First-principles data

Within r²SCAN, a Ga atom (bonded to 4 O; 3.91 Å from the defect) at an O vacancy (charge 0; the missing O was bonded to 1 In and 2 Ga; nearest metals Ga at 1.3 Å, In at 1.9 Å, Ga at 2.0 Å, Zn at 3.3 Å and Ga at 3.4 Å) in amorphous phase of In-Ga-Zn-O with 1:4:1 cation stoichiometry (remark: such values missed their lab check; a learned potential made the glass) is found to have a quadrupole interaction constant C_Q of the ⁷¹Ga nucleus of 13.2 MHz and a η_Q of 0.63. Within HSE06 on r2SCAN geometries, a Ga atom (bonded to 4 O at 1.82 to 1.89 Å) in amorphous In-Ga mixed oxide with a molar In-to-Ga ratio of 1:5 (defect-free, quenched sample 5) (remark: such values missed their lab check; a learned potential made the glass) is found to have a quadrupole interaction constant C_Q of the ⁷¹Ga nucleus of -18.7 MHz. A Ga atom (bonded to 4 O at 1.85 to 1.87 Å) in amorphous phase of In-Ga-Zn-O with 2:3:1 cation stoichiometry (defect-free, quenched sample 3) was studied in r²SCAN (remark: such values missed their lab check; a learned potential made the glass), where its quadrupole interaction constant C_Q of the ⁷¹Ga nucleus equals 25.3 MHz and its η_Q equals 0.27. A Ga atom (bonded to 4 O; 2.56 Å from the defect) at an O vacancy (charge +2; the missing O was bonded to 2 Ga and 1 Zn; nearest metals Zn at 2.1 Å, Ga at 2.4 Å, Ga at 2.6 Å, Ga at 2.9 Å and Ga at 3.2 Å) in amorphous Ga-Zn mixed oxide with a molar Ga-to-Zn ratio of 5:1 was studied in r²SCAN (remark: such values missed their lab check; a learned potential made the glass), where its quadrupole interaction constant C_Q of the ⁷¹Ga nucleus equals 25.1 MHz and its η_Q equals 0.77.